Computed values

amorphous In2O3, In atom (bonded to 5 O; 2.91 Å from the defect) at interstitial H (charge -1; as a hydroxyl; nearest metals In at 2.6 Å, In at 2.7 Å, In at 2.8 Å, In at 2.9 Å and In at 2.9 Å) by DFT-r2SCAN (remark: such values missed their lab check, which had only other elements; a learned potential made the glass; it may ionize in a larger cell; metals trap two of the electrons, and in HSE06 such forms are almost never as stable as charge +1; includes a lasting rearrangement of the glass) => ¹¹⁵In NQCC (C_Q) 157 MHz, η (EFG) 0.85
unimolecular decomposition of MgI⁻ to Mg and I⁻ in vacuum by ωB97M-V//ωB97X-D3(BJ) (remark: not checked against measurements) => reaction energy for dissociation at 0 K 0.57 eV